Simulation summary

* ordered Hf0.5Zr0.5O2 [#7], point defect Co_Hf, polar orthorhombic phase, Hf and Zr in alternate (001) planes, charge +1, spin 1, about C1 symmetry, nucleus: O with 1 Co at 1.88 Å, 1 Hf at 2.14 Å and 2 Zr at 2.15 to 2.30 Å, 1.88 Å from the atom with the most spin: PBEsol on HSE06 geometries (remark: a lower, rearranged state exists; the ground state is unsure; another electronic state than HSE06's) ¹⁷O Fermi contact term -0.01 MHz, ¹⁷O anisotropic hfi parameter (A∥ − a)/2 2.61 MHz, ¹⁷O CQ -4.68 MHz, local spin population from Voronoi analysis -0.007 electrons
* the aqueous equilibrium [Ge(OH)6]²⁻ + C2H6O2 ⇌ [Ge(C2H4O2)(OH)4]²⁻ + 2 H2O, ligand, in any protonation state: ethylene glycol: DLPNO-CCSD(T)/CBS//B3LYP-D4 plus ωB97M-V/SMD solvation with no outer waters (remark: not checked against measurements, and ωB97M-V/SMD's mean absolute error on binding constants is 9.3 log units) base-10 logarithm of the equilibrium constant at 25 °C 4.5
* elemental silicon (Si) [#227], ordered Te-for-Si substitution (1 per 16 Si sites), charge-neutral Si15Te cell with R3m symmetry, sheared on the (111) plane in the [11-2] direction, remaining stresses relaxed to zero: GGA-PBEsol (remark: not checked against measurements; another distortion may set in much earlier; the structure may change to another form before the highest stress; the cell distorts with no load, and only one orientation of that was followed; a metastable form, as the cell has a lower one with no load; earlier instabilities weren't tested; the guest probably rearranges at a first, lower peak) ideal shear strength (a later, higher peak of the true stress) 4.93 GPa
* 4H-carborundum [#186], nearest-neighbor Ti_Si–Cl_C pair, 4H polytype, charge -1, spin 1, on the quasi-cubic site of C and the quasi-cubic site of Si, about Cs symmetry, nucleus: C with 4 Si at 1.87 to 1.89 Å, 4.04 Å from the atom with the most spin, mean of 2 alike: r²SCAN on HSE06 geometries local spin population from Voronoi analysis 0.011 electrons
* CH3CH2OH* → CH2CH2OH* + H* on Ir(111) precovered with 2.9 CH2CHCH2/nm², slab area 1.03 × 10⁻¹⁴ cm² per cell: rev-vdW-DF2 breaking C-H bond distance at the TS 1.45 angstrom, magnitude of the imaginary vibrational wavenumber at the saddle point, slab kept rigid 843 cm-1, transition-state net Bader charge of the adsorbate 0.06 e, ZPE difference between transition state and initial state -0.11 eV
* interstitial O near the Si(001)/SiO2 interface, bonded to 2 Si (charge +2) or 2 Si (charge -2), 0.4 Å into Si from interface 1: HSE (remark: one site in one model; includes a wider rearrangement of the stack; its rebonding leaves an atom further out short of a bond; the defect moves or rebonds away from this site; this method missed its lab check) effective electron correlation energy, U_eff, of the defect in charge state -1 -2.01 eV
* the aqueous cleavage of the Si-P bond of SiH2(OH)-PH2 (a cluster model of phosphorus-doped silicon) by water (helped by NH3), 3 further explicit waters, etchant at 1 mol/L, associative path: ωB97M-V/SMD//B3LYP-D4 (remark: this method missed its lab check) electronic energy of the pre-reaction complex with respect to the separated reactants -41.6 kJ/mol, electronic energy of the first transition structure (Si–O formation accompanied by H transfer) measured from the reactants at infinite separation -4.9 kJ/mol, ΔEel (separated reactants → INT1 adduct) -28.7 kJ/mol, second-step (Si–P bond scission) transition-state electronic energy relative to the reactants at infinite separation -20.5 kJ/mol, electronic energy of the post-cleavage intermediate Int2 (new ligand on the central atom) relative to the separated-reactant asymptote -46.3 kJ/mol, E_elec(TS3, H transfer) − ΣE_elec(isolated reactants) -28.0 kJ/mol
* F in-diffusion at Ni/Si-terminated NiSi(111), b<a<c axes, the most weakly bound of 8 adsorbed F atoms per cell (10.4 atoms/nm²), the others staying on the surface, from the minimum-energy site in the 0–2.15 Å depth range to the minimum-energy site in the 2.15–4.3 Å depth range: RPBE on rescaled rev-vdW-DF2 geometries (remark: not checked against measurements; metastable, as a structure with another adatom moved lies lower; the saddle leads to a state with a displaced host atom; not the effective barrier, as the route passes a lower minimum that would trap the atom) transition-state energy relative to the initial state, excluding zero-point energy 0.22 eV
* amorphous SiOCN with 11% H (modelled as Si40O40N18C10H14), reaction Si-O + H2S → Si-SH + H-O of one molecule with one Si-O bond, at one 1.66 Å bond picked as typical, with the attacked Si bonded to 2 O, 1 N and 1 C, and the leaving O to 2 Si at an angle of 120° to the bond: r²SCAN+rVV10 (remark: barely checked against measurements; the glass is a bond-switching model; probably about 0.2 eV too low, to judge by coupled cluster on molecules; the attacked bond doesn't fully break) transition-state energy relative to the gas-phase molecule and pristine glass 2.49 eV, ΔE‡ relative to the molecule's lowest minimum beside the bond 2.47 eV
* clean Ta(110) single-crystal surface, ordered monolayer of the carboxylic acid C7HF5O2 (R-COOH → RCOO* + ½ H2, R = pentafluorophenyl), 3.72 molecules/nm², 2 per cell: BEEF-vdW on rev-vdW-DF2 geometries (remark: not checked against measurements) work function of the surface without the monolayer 5.01 eV
* [Ir(C3H4N2)(H2O)5]³⁺(aq), octahedral, singlet, ligand bound by 1 ring N, protonated at ring N; ligand, in any protonation state: imidazole: ωB97M-V/SMD//B3LYP-D4 with 12 explicit outer waters (remark: a structure keeps a stray imaginary mode) total IAO charge on the outer water molecules 0.86 e
* monoclinic hafnium(IV) oxide [#14], nearest-neighbor Sn_Hf–Si_Hf pair, charge -1, spin 1/2, about C1 symmetry, nucleus: O with 1 Si at 1.67 Å and 2 Hf at 2.35 to 2.45 Å, 2.86 Å from the atom with the most spin: r²SCAN on HSE06 geometries (remark: this charge is never the stable one; in a test radical the isotropic part was over 25% off the all-electron value) ¹⁷O Fermi contact term -57.2 MHz, ¹⁷O anisotropic hfi parameter (A∥ − a)/2 -4.74 MHz
* pristine bixbyite-type Y2O3(111), surface Y atom (bonded to 5 O, and to F of the adsorbate; 1.2 Å below the adsorbate-free surface's top heavy atom) beside reacted hexafluoroacetylacetone (enol) (split into C5HF6O2 (on Y) and H (on O)), θ = 0.52 nm⁻²: r²SCAN ΔSCF on r²SCAN+rVV10 geometries (remark: its lab check passed, but had no case like this; its calibration, in a metal, may not carry over; other products may be lower; less sure for a transition metal in a compound) EB(Y 3d5/2) (adsorbate-free surface E_vac = 0, calibrated to one experimental line) 160.98 eV
* reaction Mo(cyclo[CCHCHCHCH])(Cp)* → Mo(Cp)* + cyclo[CCHCHCHCH]* on Si-terminated hexagonal MoSi2(10-11): RPBE//rev-vdW-DF2 (remark: this method puts whole depositions too far uphill) reaction energy at infinite separation of the adsorbed species -0.30 eV
* Ru(0001) with 1 ML of H in fcc sites, surface Ru atom (bonded to 3 H and 9 Ru, and to C of the adsorbate; 0.3 Å above the adsorbate-free surface's top heavy atom) beside intact adsorbed CF3, θ = 0.99 nm⁻²: r²SCAN ΔSCF on r²SCAN+rVV10 geometries (remark: its lab check passed, but had no case like this; at best metastable, as a reacted form is lower) binding energy of the Ru 3d5/2 photoemission line (zero at the Fermi level, calibrated using one measured line) 279.94 eV, ΔBE(Ru 3d5/2) vs. the substrate peak -0.05 eV, Ru 3d5/2 BE shift from the substrate line (initial-state part only) -0.15 eV, core-hole screening contribution to the Ru 3d5/2 BE shift relative to the substrate signal 0.10 eV
* MoOCl4* → MoOCl3* + Cl* on Mo(321) precovered with 7.2 CH3/nm², slab area 1.11 × 10⁻¹⁴ cm² per cell: RPBE//rev-vdW-DF2 (remark: the saddle has no imaginary mode on a rigid slab; the layer rearranges into a higher form than its reference, and a lower one may exist; the search may have missed a lower arrangement of the layer) ETS(covered) − ETS(clean), both relative to the gas phase 5.10 eV
* corundum (aluminum(III) oxide), nearest-neighbor H_i–Ca_Al pair, charge +1, spin 1/2, about C1 symmetry, nucleus: O with 4 Al at 1.86 to 1.99 Å, 2.58 Å from the atom with the most spin: r²SCAN on HSE06 geometries ¹⁷O CQ 1.87 MHz, local spin population from Voronoi analysis 0.040 electrons
* amorphous mixed oxide of indium, gallium and zinc in the atomic proportions 2:3:1, Ga atom (bonded to 4 O at 1.78 to 1.89 Å), defect-free, melt-quenched sample 5: r²SCAN with semicore states (remark: such values missed their lab check; a learned potential made the glass) ⁷¹Ga quadrupole coupling constant (C_Q) -21.3 MHz
* gas-phase ligand exchange Ti(CH3)2Cp2 + Si2H6 → TiH(CH3)Cp2 + CH3SiH2SiH3: r²SCAN-D4//ωB97X-D3(BJ) (remark: not checked against measurements) molar reaction enthalpy ΔrH at T = 298 K -27.0 kJ/mol
* O vacancy in amorphous In–Sn–Zn–O with a cation ratio In:Sn:Zn of 4:1:1: HSE06 (relaxed in HSE06) (remark: a learned potential made the glass; probably too shallow; leaves out levels buried in the valence band; some of its traps are shallow in r2SCAN, and may ionise in a larger cell) σ(occupied KS defect level) over sites, q = 0 0.30 eV
* low-cristobalite SiO2(101) (single-silanol coverage: 4.9 nm⁻²), band of the O-H stretch of hydrogen-bonded OH bonded to La and Si (the lower in wavenumber of 2 such; one mode per cell) at the reacting site before the step La-O-H* + Hf(NMe2)4 → La-O-Hf(NMe2)3* + HNMe2 (earlier: LaCp3 binds at O-H and loses Cp as CpH, then H2O replaces the grafted group's Cp with OH, releasing CpH (twice)), computational cell 1.6 nm² in area: r²SCAN+rVV10 (remark: not checked against measurements; other bonds also changed, which the equation doesn't show) absolute IR intensity A per cell (E-field perpendicular to the surface) 360 km/mol
* zinc telluride (ZnTe), nearest-neighbor H_i–V_Zn pair, charge-state-specific ground-state geometry: DD-r²SCAN (remark: not checked against measurements) minimum principal component of the elastic dipole tensor, charge state -1, Fermi level at the valence band maximum (positive for expansion) -3.5 eV, middle principal elastic dipole moment at charge -1, Fermi level at VBM (sign convention: positive expands the crystal) -1.7 eV, P1 in the -1 charge state for EF = Ev (elastic dipole principal values ordered P1 ≥ P2 ≥ P3, positive for dilatation of the crystal) -1.7 eV
* Ru(dmbd)(CO) adsorbed on Al/Ru-terminated RuAl(110), dmbd: 2,3-dimethylbutadiene: r²SCAN+rVV10//rev-vdW-DF2 (remark: the same calculation in rev-vdW-DF2 missed its lab check; the slab's lower magnetic state isn't used) ΔE_form (ref. Ru(s), CH4(g), H2O(g), H2(g)) 6.06 eV
* non-crystalline In2O3, In atom (with a share of the trapped electrons; neighbours O at 2.14, 2.17 and 2.18 Å; H at 2.08 Å; nearest metal In at 2.85 Å; 1.69 Å from the defect) at an O vacancy holding one H (charge -1; as H on metal; the missing O was bonded to 3 In; nearest metals In at 1.7 Å, In at 1.9 Å, In at 2.2 Å, In at 3.3 Å and In at 3.7 Å): r²SCAN (remark: a learned potential made the glass; the structure isn't a minimum in HSE06; it may ionize in a larger cell; metals trap two of the electrons, and in HSE06 such forms are almost never as stable as charge +1) change in s-orbital occupation in the atomic sphere relative to the same atom in the defect-free structure 0.11
* gaseous Ru(allyl)Br(CO)2, name: (allyl)bromodicarbonylruthenium: G0W0@ωB97X-D3(BJ)//ωB97X-D3(BJ) (remark: not checked against measurements) ionisation energy of occupied level 7, counted from the highest, degenerate levels grouped 11.0 eV, ionisation energy of occupied level 8, counted from the highest, degenerate levels grouped 12.3 eV, ionisation energy of occupied level 9, counted from the highest, degenerate levels grouped 14.2 eV, ionisation energy of occupied level 10, counted from the highest, degenerate levels grouped 15.5 eV, ionisation energy of occupied level 11, counted from the highest, degenerate levels grouped 16.1 eV, ionisation energy of occupied level 12, counted from the highest, degenerate levels grouped 16.3 eV
* uncovered (110) face of tungsten, C atom (bonded to H and 2 C, and to 2 W of the surface) of intact adsorbed benzaldehyde, θ = 0.88 nm⁻²: r²SCAN ΔSCF on r²SCAN+rVV10 geometries (remark: not checked against measurements) core-level C 1s binding-energy shift (relative to C bonded to H and 2 C in gaseous benzaldehyde, 1.39 and 1.39 Å from its heavy neighbours, after adding the adsorbate-free surface's work function) -1.24 eV, initial-state part of the C 1s shift (relative to C bonded to H and 2 C in gaseous benzaldehyde, 1.39 and 1.39 Å from its heavy neighbours, after adding the adsorbate-free surface's work function) 1.65 eV, final-state (screening) part of the C 1s shift (relative to C bonded to H and 2 C in gaseous benzaldehyde, 1.39 and 1.39 Å from its heavy neighbours, after adding the adsorbate-free surface's work function) -2.89 eV
* Zr [P63/mmc], W on Zr's site at the prismatic ⟨a⟩ edge dislocation, Burgers vector 1/3⟨11-20⟩, line along [0001], glide plane (1-100), one defect per 10.2 Å of line: GGA-PBEsol (remark: the same calculation in r2SCAN missed its lab check in other metals) dislocation binding energy Eb (Eb > 0 means attraction) 0.89 eV
* amorphous mixed oxide of indium, gallium and zinc in the atomic proportions 3:2:1, O atom (bonded to 1 Ga and 2 Zn; 3.74 Å from the defect) at an O vacancy holding one H (charge +1; as H on metal; the missing O was bonded to 2 In and 1 Ga; nearest metals In at 1.9 Å, In at 2.1 Å, Ga at 2.7 Å, Ga at 3.1 Å and Ga at 3.4 Å): r²SCAN (remark: such values missed their lab check; a learned potential made the glass) ¹⁷O quadrupolar coupling constant C_Q 5.52 MHz, EFG asymmetry parameter η 0.57
* F_O in amorphous In-Ga-Zn-O (In:Ga:Zn = 1:2:1), first shell of the O site before the defect is introduced: Ga at 1.85 Å, Zn at 1.94 Å, In at 2.27 Å: DD-PBE0 (remark: a learned potential made the glass; not checked against measurements; one site in one model) Fermi level, counted upwards from the conduction band minimum, at which the ion takes two electrons and parts into a neutral O vacancy and a distant ion (charge +1) 0.02 eV
* Ru diffusion along the Σ11 (113)[1-10] symmetric tilt grain boundary in fcc Rh: GGA-PBEsol (remark: the same calculation in r2SCAN missed its lab check) energy of Ru in the substitutional position above its ground-state configuration there 0.00 eV
* NbSi2 [P6222], P trapped at a vacancy of Nb, P next to 4 Nb and 9 Si, host Si displaced off the lattice sites: r²SCAN (remark: rough, from a coarse k-mesh) defect relaxation volume 0.6 Å^3
* beta-gallium sesquioxide, nearest-neighbor Ge_Ga–F_O pair, charge 0, on the O site with 3 Ga at 1.84 to 1.94 Å and the Ga site with 4 O at 1.84 to 1.87 Å, atom: Ge with 3 O at 1.84 to 1.91 Å and 1 Ga at 2.60 Å, part of the defect: PBEsol ΔSCF on r²SCAN geometries (remark: such values missed their lab check) Ge 2p core-level shift with respect to Ge_Ga in the +1 charge state -1.72 eV